Calculated properties

alpha-quartz silica (space group P3221, #154), Cu(Si) center, charge +1, spin 2, about C2 symmetry, nucleus: O with 1 Si at 1.69 Å and 1 Cu at 1.98 Å, 1.98 Å from the atom with the most spin, mean of 2 alike
functional: r2SCAN on HSE06 geometries
remark: a lower, rearranged state exists
quadrupolar coupling constant χ of oxygen-17: -11.7 MHz
Voronoi spin population of the atom: 0.846 electrons

isolated system of one neutral strontium atom and one neutral rhodium atom, b = 0 trajectory on the lowest electronic state found, as a function of relative translational energy
functional: scalar-relativistic Hartree-Fock
remark: not checked against measurements
distance of closest approach at 3000 eV: 0.4724 Å

vapor-phase ligand metathesis of Ta(CH3)3Cl2 with AlH3 giving TaH(CH3)3Cl and AlH2Cl
functional: collision-limit rate theory on r2SCAN-D4//ωB97X-D3(BJ)
remark: not checked against measurements; no saddle was found, and the real rate may be far lower
log10 of the upper-bound bimolecular rate constant in cm³/(molecule·s) at 100 °C (high-pressure limit): -11.2
log10 of the upper-bound bimolecular rate constant in cm³/(molecule·s) at 200 °C (high-pressure limit): -10.4
log10 of the upper-bound bimolecular rate constant in cm³/(molecule·s) at 300 °C (high-pressure limit): -10.0
log10 of the upper-bound bimolecular rate constant in cm³/(molecule·s) at 400 °C (high-pressure limit): -9.7

anatase TiO2 (space group I41/amd), Fe on Ti's site
functional: r2SCAN
Bader charge on Fe for defect charge state q = +1: 2.02 e
Bader charge on Fe for defect charge state q = 0: 2.00 e
Bader charge on Fe for defect charge state q = -1: 1.92 e
Bader charge on Fe for defect charge state q = -2: 1.74 e